Calculated properties

## HfNi<sub>4</sub>As<sub>4</sub> (P4/m)
r²SCAN+rVV10 results
crystal density: 8.94 g/cm³
energy relative to the most stable decomposition products: 111 meV atom⁻¹
cohesive energy: 4.70 eV atom⁻¹
Fermi-level density of states: 0.49 per eV per atom

## TaNb<sub>2</sub>O<sub>8</sub> (P-1), reaction: anode_Li
the RPA on a reaction (on r²SCAN's orbitals, with some energies from r²SCAN) results
remark: from its rivals
RPA average voltage vs. Li down to 0.05 V: 1.21 V

## ZrTa<sub>2</sub>O<sub>7</sub> (P2<sub>1</sub>/c)
r²SCAN+rVV10 results
crystal density: 7.94 g/cm³
energy relative to the most stable decomposition products: 15 meV atom⁻¹
cohesive energy: 7.58 eV atom⁻¹

## Pb<sub>2</sub>TiTcO<sub>6</sub> (C2/m), (110) surface
r2SCAN results
E<sub>surf</sub>: 0.87 J/m²

## CaMgGe<sub>2</sub> (Pnma)
r2SCAN results
enthalpy of formation: -0.38 eV atom⁻¹

## Co<sub>2</sub>Zn (P-3m1), (01-13) surface
r²SCAN+rVV10 results
E<sub>vac</sub> − E<sub>F</sub>: 4.50 eV

## Mn<sub>4</sub>CoSiB<sub>2</sub> (Amm2)
r2SCAN results
enthalpy of formation: -0.31 eV atom⁻¹

## Na3Fe2IrAs3 (Pmmn)
r2SCAN results
average volume per atom: 18.6 Å³/atom

## FePd (P2<sub>1</sub>/m), (100) surface
r2SCAN results
E<sub>vac</sub> − E<sub>F</sub>: 4.41 eV

## Mn3Ag (Cmcm)
r2SCAN results
bulk elastic modulus: 85 GPa

## CsMn<sub>2</sub>SbBr<sub>2</sub> (P-1)
r2SCAN results
largest site-resolved magnetic moment: 4.36 μB
net magnetization: 0.00 T
magnitude of the spin polarization at the Fermi level: 0.00 %
energy advantage of parallel spin alignment over the best alternative arrangement: -137 meV per magnetic atom

## LiAuIn2 (Fm-3m)
r²SCAN+rVV10 results
crystal density: 9.42 g/cm³
energy relative to the most stable decomposition products: 76 meV atom⁻¹
cohesive energy: 2.99 eV atom⁻¹
Fermi-level density of states: 0.25 per eV per atom